Calculated properties

[r²SCAN] Zn3CrS4 (P-43m) (remark: the magnetic order is undecided): maximum local magnetic moment = 3.26 μB, magnetisation μ0M = 0.29 T, magnitude of the spin polarisation of the Fermi-level density of states = 100 %, ferromagnetic stabilization energy relative to the lowest competing magnetic order = 1 meV per magnetic atom
[HSE06] PdLiNaH4 (Pmmm, No. 47): formation energy = -0.33 eV/atom
[r²SCAN+rVV10] Sn2Zr3K4S10 (P-1, No. 2): average volume per atom = 25.4 Å3/atom
[r²SCAN] T′-type La326: computed energy gap = 0.00 eV
[r²SCAN] FeDyGe2 (P21/m, No. 11): formation energy = -0.48 eV/atom
[HSE06] ThLi2Se3 (R-3, No. 148): computed min. direct gap = 2.98 eV
[r²SCAN] Mn2FeGeO8H (Pm, No. 6): shear modulus μ = 129 GPa, tensile modulus = 322 GPa
[r²SCAN+rVV10] Pb2S3 (Pnma, No. 62): total magnetic moment per atom = 0.00 μ_B/atom
[r²SCAN] Ni2TlSbTe2 (P63/mmc, No. 194): bulk modulus = 57 GPa
[r²SCAN] PdSe (P42/m): formation energy = -0.39 eV/atom
[r²SCAN+U] Mn2MgNa2O6 (R-3, No. 148): total magnetic moment per atom = 0.55 μ_B/atom
[r²SCAN] Cd3(AsO4)2 (cadmium arsenate) (R-3m, No. 166): bulk modulus = 123 GPa